Crystal & Symmetry & Case & lab value & Method & Result \\
\hline
orthorhombic Cd1 Mg2 O3 & Immm & (0 1 0) facet, 9.0-Å-thick slab & - & revPBE & ionization potential 4.71 eV \\
FeSi-type RuSi & - & neutral silicon-on-ruthenium antisite (SiRu), 32-atom supercell, Si-rich conditions & - & PET-OMat-S (machine-learned potential) & energy of formation 0.39 eV \\
monoclinic Al4 Ni3 & C2/m & (0 0 1) facet, 18.6-Å-thick slab & - & RPBE & workfunction 4.22 eV \\
wurtzite CdTe & - & (11$\bar{2}$0) facet, 11.5-Å-thick slab & CdTe (zinc blende, F-43m): electron affinity 4.3 eV & HSE06@PBE & electron affinity (EA) 3.54 eV \\